Crystal & Symmetry & System & Functional & Result \\
\hline
K2Li2Zn3S5 (potassium lithium zinc sulfide) & I-4 & - & r²SCAN & bulk modulus 26 GPa \\
WMoC & P31m & - & r²SCAN & shear modulus 166 GPa; Young's modulus 427 GPa \\
KAgMgSnO4 & P21/c & - & HSEsol & net magnetic moment 0.0 μB per atom \\
OsTh3Y4Ge2Si10 & Pm & - & r²SCAN & formation energy -0.7 eV per atom \\
MgPo & F-43m & - & r2SCAN+rVV10 & shear modulus 11 GPa; Young's modulus 30 GPa \\
RbNaSc2O4 & P63/mmc & (0001) surface & HSE06, as a correction to r2SCAN & ionisation energy by HSE06 at the most stable face 1.71 eV; electron affinity by HSE06 -3.60 eV \\
Y2ZnMn4Te4O24 & P-1 & - & r2SCAN+U & formation energy -1.8 eV per atom \\
Sm2Te3O12 & P-3m1 & - & r²SCAN & bulk modulus 115 GPa \\
Ba4ZrO6 (barium zirconium oxide) & R-3c & - & r2SCAN0 & computed band gap 5.5 eV \\
Mn2Ti3SnO12 & Cmmm & - & r2SCAN+U & net magnetic moment 0.0 μB per atom \\
Sr-Ga-Al compound Sr2GaAl & P63/mmc & (0001) face & r2SCAN+rVV10 & work function 3.0 eV \\
BaNi2B2 (barium nickel boride) & I4/mmm & - & PBEsol & formation energy -0.2 eV per atom \\